Calculated properties

Calculations on the reaction O-Si(SiCl3)Cl(OH)* + H2O → O-Si(SiCl3)(OH)2* + HCl (co-reactant's ligand exchange; following O-H* + Si2Cl6 → O-Si(SiCl3)Cl2* + HCl and then O-Si(SiCl3)Cl2* + H2O → O-Si(SiCl3)Cl(OH)* + HCl; the grafted Si is bonded to one O of the surface; SiCl3 = trichlorosilyl) on α-cristobalite SiO2(101) surface with 4.9 single silanol groups/nm² (cell area 1.63 nm²) with rev-vdW-DF2//r2SCAN+rVV10 (remark: not checked against measurements) yield an initial-state adsorption energy ΔE_ads (negative if energetically favourable) of -0.73 eV, an E(separated products) − E(separated reactants) of -0.05 eV, a final-state energy with the by-product desorbed, referenced to the isolated reactants (best site found) of -0.10 eV, an energy of reaction with all products still adsorbed, relative to the isolated reactants of -0.40 eV and a ΔE_des (gaseous product) of 0.35 eV.